DFT results

* rhombohedral sodium lithium molybdenum fluoride NaLi2MoF6 [R-3, no. 148]: HSE06 hybrid DFT calculated band gap 4.53 eV
* monoclinic aluminum gallium tantalum oxide AlGaTa2O8 [Cm, no. 8]: DFT-LDA calculated band gap 3.98 eV
* Li2MnGeSe4 [I-42m]: DFT-LDA calculated band gap 0.47 eV
* hexagonal cesium sodium palladium silicide CsNaPdSi2 [P-6m2, no. 187]: HSE06 hybrid DFT calculated band gap 0.87 eV
* hexagonal nickel cobalt germanide NiCo5Ge3 [P63/mcm, no. 193], under an applied pressure of 2 GPa: MS-B86bl calculated band gap 0.00 eV
* Pb4Se3Te [R3m]: DFT (PBEsol) calculated band gap 0.42 eV
* C14H24Ge2 [C2/m]: r2SCAN+rVV10 calculated band gap 4.82 eV
* orthorhombic Ni-Cu-Ga compound Ni3Cu3Ga2 [Pmmm, no. 47]: HSE06 hybrid DFT calculated band gap 0.00 eV